Computed values

Q: What does PBEsol give for the (010) facet of MnCd<sub>2</sub>S<sub>3</sub> [Imm2, #44] (18.1 Å thin film)?
A: The net magnetic moment μ is 0.83 μB per atom.

Q: What does MS2 give for the (001) facet of HfO<sub>2</sub> [Pbca, #61] (15.1 Å thin film)?
A: The ionization potential (IP) is 7.32 eV.

Task: estimate the PBEsol result for a sheet of FeC2N2S2 [C2/m] (1 layer).
Answer: workfunction 4.95 eV

Task: estimate the SevenNet-l3i5 (machine-learned potential) result for Se<sub>2</sub>SiO<sub>6</sub> [P2<sub>1</sub>/c, #14].
Answer: G<sub>H</sub> 28.89 GPa, aggregate Young's modulus Y (VRH) 71.70 GPa, Hill-averaged Poisson ratio 0.241, polycrystalline P-wave velocity 4.737 km/s, polycrystalline transverse sound velocity 2.767 km/s and θ<sub>D</sub> from the mean sound velocity 381.0 K